Task: estimate the rSCAN result for Y4PdZn (P4/mmm) (remark: doubtful: it includes the strain energy of another functional's geometry).
Answer: ΔHf -0.42 eV atom⁻¹

Task: estimate the SCAN result for RbNaZn2P2 (P-3m1) (remark: doubtful: it includes the strain energy of another functional's geometry).
Answer: ΔHf -0.52 eV atom⁻¹

Q: What does PET-OMat-S (machine-learned potential) give for Ag3BiTe4 (I4/mmm)?
A: The ΔHf is -0.03 eV atom⁻¹.

Q: What does MS0 give for Mg2CdZn2S5 (R3m)?
A: The ΔHf is -1.09 eV atom⁻¹.

Task: estimate the rev-vdW-DF2 result for Pt3S2Se4 (P-3m1).
Answer: ΔHf -0.42 eV atom⁻¹

Task: estimate the DFT (PBEsol) result for Hf2TiCN (R3m).
Answer: ΔHf -1.20 eV atom⁻¹

Task: estimate the SevenNet-l3i5 (machine-learned potential) result for CsIrTe2 (P-3m1).
Answer: ΔHf -0.53 eV atom⁻¹

Q: What does DFT (r2SCAN) give for MgPb2SnS4 (P2/m)?
A: The ΔHf is -0.81 eV atom⁻¹.

Task: estimate the rev-vdW-DF2 result for Pt4S3Se2Te3 (P3m1).
Answer: ΔHf 0.01 eV atom⁻¹

Q: What does PET-OMat-S (machine-learned potential) give for Mo6RuCo (Pm-3)?
A: The ΔHf is 0.05 eV atom⁻¹.

Task: estimate the rSCAN result for MgLaZn2Cd (I-4m2) (remark: doubtful: it includes the strain energy of another functional's geometry).
Answer: ΔHf -0.32 eV atom⁻¹

Q: What does r²SCAN+D3(BJ) give for Te4AsP3Cl4 (P3m1) (remark: doubtful: it relaxed to a cell whose proportions differ from the given one's by over 8%)?
A: The ΔHf is -0.26 eV atom⁻¹.

Q: What does DFT (r2SCAN) give for Mo3Cu2 (I4/mmm)?
A: The ΔHf is 0.26 eV atom⁻¹.

Task: estimate the DFT-LDA result for Ga2AlPSb2 (I-4m2).
Answer: ΔHf 0.06 eV atom⁻¹

Q: What does r²SCAN+SOC give for SrMgGa4 (P-6m2)?
A: The ΔHf is -0.38 eV atom⁻¹.

Q: What does MACE-MPA-0 (machine-learned potential) give for BaSrCa2O4 (Cmmm)?
A: The ΔHf is -2.79 eV atom⁻¹.

Q: What does DFT (PBEsol) give for Sc2HfIr2 (P-3m1)?
A: The ΔHf is -0.82 eV atom⁻¹.

Q: What does PET-OMat-S (machine-learned potential) give for Ti3Pt3Ge2Si (P3m1)?
A: The ΔHf is -0.90 eV atom⁻¹.

Task: estimate the BEEF-vdW result for SrCaAu2Al2 (P-3m1).
Answer: ΔHf -0.56 eV atom⁻¹

Q: What does DFT (PBEsol) give for Ti6Ga2P (P-62m)?
A: The ΔHf is -0.71 eV atom⁻¹.

Q: What does PET-OMat-S (machine-learned potential) give for RuAl5 (P2/m)?
A: The ΔHf is -0.24 eV atom⁻¹.

Task: estimate the PET-MAD-S 1.6 (machine-learned potential) result for NaAuC2 (P4/mmm).
Answer: ΔHf 0.15 eV atom⁻¹

Q: What does r²SCAN-L give for Hf2V2CN3 (P4/mmm) (remark: doubtful)?
A: The ΔHf is -1.33 eV atom⁻¹.

When CuCN (phase not stated) is measured, the formation enthalpy is 22.05 kcal/mol, or 0.3187 eV/atom.
Q: What does rev-vdW-DF2 give for CuCN (P6mm)?
A: The ΔHf is 0.32 eV atom⁻¹.

Q: What does DFT-LDA give for ZrSn2Se6 (P-3m1) (remark: doubtful: it includes the strain energy of another functional's geometry)?
A: The ΔHf is -0.67 eV atom⁻¹.

Q: What does hybrid DFT (HSE06) give for PtPdPb4 (P4/mmm)?
A: The ΔHf is -0.28 eV atom⁻¹.

Task: estimate the PET-OMat-S (machine-learned potential) result for ZnPd5Al4 (P4/mmm).
Answer: ΔHf -0.82 eV atom⁻¹

Task: estimate the DFT (r2SCAN) result for YRu (Pm-3m).
Answer: ΔHf -0.31 eV atom⁻¹

Task: estimate the OFR2 result for Ni2PdIn (P4/mmm).
Answer: ΔHf -0.17 eV atom⁻¹

Task: estimate the rVV10 result for CrSiTe3 (R-3).
Answer: ΔHf -0.12 eV atom⁻¹

As measured, MgMoO4 (C2/m) has a formation enthalpy of -329.9 kcal/mol (298 K).
Task: estimate the rVV10 result for MgMoO4 (Cmcm).
Answer: ΔHf -2.49 eV atom⁻¹

Q: What does r²SCAN+D3(BJ) give for Mg2AlIn3O8 (R-3m) (remark: doubtful: it includes the strain energy of another functional's geometry)?
A: The ΔHf is -2.40 eV atom⁻¹.